Calculated properties

With scalar-relativistic ωB97M-V, we obtain for an isolated neutral F–Ar atom pair (lowest electronic state found, head-on collision, by centre-of-mass energy) (remark: not checked against measurements) a distance of closest approach r<sub>0</sub> at E = 1000 eV of 0.3593 angstrom and a distance of closest approach r<sub>0</sub> at E = 3000 eV of 0.2202 angstrom.
With scalar-relativistic ωB97M-V, we obtain for an isolated neutral H–Ta atom pair (lowest electronic state found, head-on collision, by centre-of-mass energy) (remark: not checked against measurements) a distance of closest approach r<sub>0</sub> at E = 300 eV of 0.3667 angstrom, a distance of closest approach r<sub>0</sub> at E = 1000 eV of 0.2217 angstrom and a distance of closest approach r<sub>0</sub> at E = 3000 eV of 0.128 angstrom.
With scalar-relativistic Hartree-Fock, we obtain for an isolated pair of neutral C and N atoms (lowest electronic state found, head-on collision, by centre-of-mass energy) (remark: not checked against measurements) a distance of closest approach r<sub>0</sub> at E = 1 eV of 0.924 angstrom, a distance of closest approach r<sub>0</sub> at E = 3 eV of 0.893 angstrom, a distance of closest approach r<sub>0</sub> at E = 10 eV of 0.821 angstrom, a distance of closest approach r<sub>0</sub> at E = 30 eV of 0.712 angstrom, a distance of closest approach r<sub>0</sub> at E = 100 eV of 0.547 angstrom and a distance of closest approach r<sub>0</sub> at E = 300 eV of 0.359 angstrom.
With scalar-relativistic Hartree-Fock, we obtain for an isolated pair of neutral Nb and Rh atoms (lowest electronic state found, head-on collision, by centre-of-mass energy) (remark: not checked against measurements) a distance of closest approach r<sub>0</sub> at E = 3000 eV of 0.4815 angstrom.
Calculations on an isolated pair of neutral As and In atoms (lowest electronic state found, head-on collision, by centre-of-mass energy) with scalar-relativistic r2SCAN (remark: not checked against measurements) yield a distance of closest approach r<sub>0</sub> at E = 1 eV of 1.958 angstrom, a distance of closest approach r<sub>0</sub> at E = 3 eV of 1.832 angstrom, a distance of closest approach r<sub>0</sub> at E = 10 eV of 1.624 angstrom, a distance of closest approach r<sub>0</sub> at E = 30 eV of 1.389 angstrom, a distance of closest approach r<sub>0</sub> at E = 100 eV of 1.122 angstrom and a distance of closest approach r<sub>0</sub> at E = 300 eV of 0.895 angstrom.
Calculations on an isolated neutral Ca–Au atom pair (lowest electronic state found, head-on collision, by centre-of-mass energy) with scalar-relativistic CCSD(T) (remark: not checked against measurements) yield a distance of closest approach r<sub>0</sub> at E = 1 eV of 1.974 angstrom, a distance of closest approach r<sub>0</sub> at E = 3 eV of 1.857 angstrom, a distance of closest approach r<sub>0</sub> at E = 10 eV of 1.638 angstrom, a distance of closest approach r<sub>0</sub> at E = 30 eV of 1.388 angstrom and a distance of closest approach r<sub>0</sub> at E = 100 eV of 1.105 angstrom.
With scalar-relativistic r2SCAN, we obtain for an isolated neutral H–Rb atom pair (lowest electronic state found, head-on collision, by centre-of-mass energy) (remark: not checked against measurements) a distance of closest approach r<sub>0</sub> at E = 1 eV of 1.508 angstrom, a distance of closest approach r<sub>0</sub> at E = 3 eV of 1.341 angstrom, a distance of closest approach r<sub>0</sub> at E = 10 eV of 1.048 angstrom, a distance of closest approach r<sub>0</sub> at E = 30 eV of 0.762 angstrom, a distance of closest approach r<sub>0</sub> at E = 100 eV of 0.507 angstrom and a distance of closest approach r<sub>0</sub> at E = 300 eV of 0.3134 angstrom.
With scalar-relativistic Hartree-Fock, we obtain for an isolated pair of neutral Ar and La atoms (lowest electronic state found, head-on collision, by centre-of-mass energy) (remark: not checked against measurements) a distance of closest approach r<sub>0</sub> at E = 1000 eV of 0.600 angstrom and a distance of closest approach r<sub>0</sub> at E = 3000 eV of 0.4101 angstrom.
Calculations on an isolated pair of neutral Na and Zn atoms (lowest electronic state found, head-on collision, by centre-of-mass energy) with scalar-relativistic ωB97M-V (remark: not checked against measurements) yield a distance of closest approach r<sub>0</sub> at E = 1 eV of 2.186 angstrom, a distance of closest approach r<sub>0</sub> at E = 3 eV of 1.835 angstrom, a distance of closest approach r<sub>0</sub> at E = 10 eV of 1.432 angstrom, a distance of closest approach r<sub>0</sub> at E = 30 eV of 1.133 angstrom, a distance of closest approach r<sub>0</sub> at E = 100 eV of 0.873 angstrom and a distance of closest approach r<sub>0</sub> at E = 300 eV of 0.647 angstrom.
With scalar-relativistic MP2, we obtain for an isolated neutral S–Sn atom pair (lowest electronic state found, head-on collision, by centre-of-mass energy) (remark: not checked against measurements) a distance of closest approach r<sub>0</sub> at E = 1 eV of 1.701 angstrom, a distance of closest approach r<sub>0</sub> at E = 3 eV of 1.650 angstrom, a distance of closest approach r<sub>0</sub> at E = 10 eV of 1.525 angstrom, a distance of closest approach r<sub>0</sub> at E = 30 eV of 1.330 angstrom, a distance of closest approach r<sub>0</sub> at E = 100 eV of 1.050 angstrom and a distance of closest approach r<sub>0</sub> at E = 300 eV of 0.808 angstrom.
Calculations on an isolated pair of neutral Cr and Os atoms (lowest electronic state found, head-on collision, by centre-of-mass energy) with scalar-relativistic CCSD(T) (remark: not checked against measurements; lacks spin-orbit coupling, which matters here; less sure, as one determinant describes the pair poorly) yield a distance of closest approach r<sub>0</sub> at E = 1 eV of 1.624 angstrom, a distance of closest approach r<sub>0</sub> at E = 3 eV of 1.552 angstrom and a distance of closest approach r<sub>0</sub> at E = 10 eV of 1.423 angstrom.
Calculations on an isolated neutral Cd–Hf atom pair (lowest electronic state found, head-on collision, by centre-of-mass energy) with scalar-relativistic ωB97M-V (remark: not checked against measurements) yield a distance of closest approach r<sub>0</sub> at E = 300 eV of 0.963 angstrom, a distance of closest approach r<sub>0</sub> at E = 1000 eV of 0.727 angstrom and a distance of closest approach r<sub>0</sub> at E = 3000 eV of 0.535 angstrom.
With scalar-relativistic ωB97M-V, we obtain for an isolated pair of neutral Na and Y atoms (lowest electronic state found, head-on collision, by centre-of-mass energy) (remark: not checked against measurements) a distance of closest approach r<sub>0</sub> at E = 1 eV of 2.385 angstrom, a distance of closest approach r<sub>0</sub> at E = 3 eV of 1.985 angstrom, a distance of closest approach r<sub>0</sub> at E = 10 eV of 1.603 angstrom, a distance of closest approach r<sub>0</sub> at E = 30 eV of 1.288 angstrom, a distance of closest approach r<sub>0</sub> at E = 100 eV of 0.950 angstrom and a distance of closest approach r<sub>0</sub> at E = 300 eV of 0.700 angstrom.
Calculations on an isolated pair of neutral Be and Al atoms (lowest electronic state found, head-on collision, by centre-of-mass energy) with scalar-relativistic LDA (remark: not checked against measurements) yield a distance of closest approach r<sub>0</sub> at E = 1000 eV of 0.2294 angstrom and a distance of closest approach r<sub>0</sub> at E = 3000 eV of 0.1222 angstrom.
Calculations on an isolated neutral Ca–Rh atom pair (lowest electronic state found, head-on collision, by centre-of-mass energy) with scalar-relativistic MP2 (remark: not checked against measurements; less sure, as one determinant describes the pair poorly; far from CCSD(T), as second order isn't enough) yield a distance of closest approach r<sub>0</sub> at E = 1 eV of 1.613 angstrom.
Calculations on an isolated pair of neutral N and Pt atoms (lowest electronic state found, head-on collision, by centre-of-mass energy) with scalar-relativistic Hartree-Fock (remark: not checked against measurements) yield a distance of closest approach r<sub>0</sub> at E = 300 eV of 0.672 angstrom, a distance of closest approach r<sub>0</sub> at E = 1000 eV of 0.4707 angstrom and a distance of closest approach r<sub>0</sub> at E = 3000 eV of 0.3166 angstrom.
Calculations on an isolated neutral V–Cu atom pair (lowest electronic state found, head-on collision, by centre-of-mass energy) with scalar-relativistic CCSD(T) (remark: not checked against measurements; less sure, as one determinant describes the pair poorly) yield a distance of closest approach r<sub>0</sub> at E = 30 eV of 1.184 angstrom.
Calculations on an isolated neutral Na–Te atom pair (lowest electronic state found, head-on collision, by centre-of-mass energy) with scalar-relativistic ωB97M-V (remark: not checked against measurements) yield a distance of closest approach r<sub>0</sub> at E = 1 eV of 1.996 angstrom, a distance of closest approach r<sub>0</sub> at E = 3 eV of 1.847 angstrom, a distance of closest approach r<sub>0</sub> at E = 10 eV of 1.577 angstrom, a distance of closest approach r<sub>0</sub> at E = 30 eV of 1.283 angstrom, a distance of closest approach r<sub>0</sub> at E = 100 eV of 0.997 angstrom and a distance of closest approach r<sub>0</sub> at E = 300 eV of 0.761 angstrom.
Calculations on an isolated neutral Mo–Tc atom pair (lowest electronic state found, head-on collision, by centre-of-mass energy) with scalar-relativistic Hartree-Fock (remark: not checked against measurements) yield a distance of closest approach r<sub>0</sub> at E = 10 eV of 1.611 angstrom, a distance of closest approach r<sub>0</sub> at E = 30 eV of 1.364 angstrom, a distance of closest approach r<sub>0</sub> at E = 100 eV of 1.119 angstrom, a distance of closest approach r<sub>0</sub> at E = 300 eV of 0.906 angstrom, a distance of closest approach r<sub>0</sub> at E = 1000 eV of 0.676 angstrom and a distance of closest approach r<sub>0</sub> at E = 3000 eV of 0.4788 angstrom.
Calculations on an isolated pair of neutral O and Na atoms (lowest electronic state found, head-on collision, by centre-of-mass energy) with scalar-relativistic CCSD(T) (remark: not checked against measurements) yield a distance of closest approach r<sub>0</sub> at E = 1 eV of 1.423 angstrom, a distance of closest approach r<sub>0</sub> at E = 3 eV of 1.340 angstrom, a distance of closest approach r<sub>0</sub> at E = 30 eV of 0.908 angstrom, a distance of closest approach r<sub>0</sub> at E = 100 eV of 0.649 angstrom, a distance of closest approach r<sub>0</sub> at E = 300 eV of 0.4652 angstrom and a distance of closest approach r<sub>0</sub> at E = 1000 eV of 0.2926 angstrom.
With scalar-relativistic CCSD(T), we obtain for an isolated neutral K–Bi atom pair (lowest electronic state found, head-on collision, by centre-of-mass energy) (remark: not checked against measurements) a distance of closest approach r<sub>0</sub> at E = 300 eV of 0.901 angstrom, a distance of closest approach r<sub>0</sub> at E = 1000 eV of 0.645 angstrom and a distance of closest approach r<sub>0</sub> at E = 3000 eV of 0.4509 angstrom.
Calculations on an isolated neutral O–Ca atom pair (lowest electronic state found, head-on collision, by centre-of-mass energy) with scalar-relativistic PBE0 (remark: not checked against measurements) yield a distance of closest approach r<sub>0</sub> at E = 1000 eV of 0.3544 angstrom and a distance of closest approach r<sub>0</sub> at E = 3000 eV of 0.2174 angstrom.
Calculations on an isolated neutral N–Au atom pair (lowest electronic state found, head-on collision, by centre-of-mass energy) with scalar-relativistic r2SCAN (remark: not checked against measurements) yield a distance of closest approach r<sub>0</sub> at E = 1000 eV of 0.4749 angstrom and a distance of closest approach r<sub>0</sub> at E = 3000 eV of 0.3186 angstrom.
Calculations on an isolated pair of neutral Se and Pd atoms (lowest electronic state found, head-on collision, by centre-of-mass energy) with scalar-relativistic ωB97M-V (remark: not checked against measurements) yield a distance of closest approach r<sub>0</sub> at E = 1 eV of 1.802 angstrom, a distance of closest approach r<sub>0</sub> at E = 3 eV of 1.719 angstrom, a distance of closest approach r<sub>0</sub> at E = 10 eV of 1.561 angstrom, a distance of closest approach r<sub>0</sub> at E = 30 eV of 1.361 angstrom, a distance of closest approach r<sub>0</sub> at E = 100 eV of 1.115 angstrom and a distance of closest approach r<sub>0</sub> at E = 300 eV of 0.889 angstrom.
Calculations on an isolated pair of neutral Ca and Sb atoms (lowest electronic state found, head-on collision, by centre-of-mass energy) with scalar-relativistic Hartree-Fock (remark: not checked against measurements) yield a distance of closest approach r<sub>0</sub> at E = 1000 eV of 0.607 angstrom and a distance of closest approach r<sub>0</sub> at E = 3000 eV of 0.4132 angstrom.
With scalar-relativistic ωB97M-V, we obtain for an isolated pair of neutral Ca and La atoms (lowest electronic state found, head-on collision, by centre-of-mass energy) (remark: not checked against measurements) a distance of closest approach r<sub>0</sub> at E = 1000 eV of 0.608 angstrom and a distance of closest approach r<sub>0</sub> at E = 3000 eV of 0.4226 angstrom.
With scalar-relativistic PBE0, we obtain for an isolated neutral Sn–Hf atom pair (lowest electronic state found, head-on collision, by centre-of-mass energy) (remark: not checked against measurements) a distance of closest approach r<sub>0</sub> at E = 300 eV of 0.978 angstrom, a distance of closest approach r<sub>0</sub> at E = 1000 eV of 0.734 angstrom and a distance of closest approach r<sub>0</sub> at E = 3000 eV of 0.541 angstrom.
With scalar-relativistic LDA, we obtain for an isolated neutral Cl–Co atom pair (lowest electronic state found, head-on collision, by centre-of-mass energy) (remark: not checked against measurements) a distance of closest approach r<sub>0</sub> at E = 1000 eV of 0.4772 angstrom and a distance of closest approach r<sub>0</sub> at E = 3000 eV of 0.321 angstrom.
With scalar-relativistic MP2, we obtain for an isolated pair of neutral K and Br atoms (lowest electronic state found, head-on collision, by centre-of-mass energy) (remark: not checked against measurements) a distance of closest approach r<sub>0</sub> at E = 1000 eV of 0.537 angstrom.
With scalar-relativistic Hartree-Fock, we obtain for an isolated neutral Nb–Sn atom pair (lowest electronic state found, head-on collision, by centre-of-mass energy) (remark: not checked against measurements) a distance of closest approach r<sub>0</sub> at E = 1000 eV of 0.702 angstrom and a distance of closest approach r<sub>0</sub> at E = 3000 eV of 0.4981 angstrom.
Calculations on an isolated neutral Ni–Cd atom pair (lowest electronic state found, head-on collision, by centre-of-mass energy) with scalar-relativistic MP2 (remark: not checked against measurements) yield a distance of closest approach r<sub>0</sub> at E = 1 eV of 1.991 angstrom, a distance of closest approach r<sub>0</sub> at E = 3 eV of 1.844 angstrom, a distance of closest approach r<sub>0</sub> at E = 100 eV of 1.089 angstrom and a distance of closest approach r<sub>0</sub> at E = 300 eV of 0.844 angstrom.
Calculations on an isolated neutral V–Os atom pair (lowest electronic state found, head-on collision, by centre-of-mass energy) with scalar-relativistic MP2 (remark: not checked against measurements; lacks spin-orbit coupling, which matters here; far from CCSD(T), as second order isn't enough) yield a distance of closest approach r<sub>0</sub> at E = 1 eV of 1.423 angstrom, a distance of closest approach r<sub>0</sub> at E = 3 eV of 1.403 angstrom, a distance of closest approach r<sub>0</sub> at E = 10 eV of 1.338 angstrom and a distance of closest approach r<sub>0</sub> at E = 30 eV of 1.223 angstrom.